{"compound": "Sn ad-cluster of 6 atoms on Si(111) with full H termination, one H to each top Si atom", "system": "lowest form found, unreacted with the surface", "method": "r²SCAN+rVV10", "remark": "this method missed its lab check; includes a change of depth between the clusters; rests on an intact structure that is metastable against reacting with the surface", "energy to split into supported clusters of 4 and 2 atoms [eV]": 3.71}